formula, functional, remark, rate per path of hopping in the easiest direction (25 °C) [s⁻¹], rate per path of hopping in the easiest direction (100 °C) [s⁻¹], rate per path of hopping in the easiest direction (250 °C) [s⁻¹], rate per path of hopping in the easiest direction (400 °C) [s⁻¹]
B_1 on Mo(110), transition-state theory on RPBE with r2SCAN+rVV10's prefactor, the same calculation in r2SCAN+rVV10 missed its lab check on barriers, 0.00047, 0.85, 4400, 510000
a single Mo adatom on Zn(0001), transition-state theory on RPBE with r2SCAN+rVV10's prefactor, the same calculation in r2SCAN+rVV10 missed its lab check on barriers; functionals disagree on its spin, 0.22, 140, 220000, 1.3e+07
lone Mo adatom on Ta(110) with Mo substituting for one in four surface-layer atoms, transition-state theory on r2SCAN+rVV10, not checked against measurements; the added element's arrangement is assumed, 7.2e-07, 0.0040, 74, 17000
single W adatom atop a coherently strained Pd monolayer on W(110), transition-state theory on r2SCAN+rVV10, not checked against measurements; the added element's arrangement is assumed, 3.8, 1000, 640000, 2.2e+07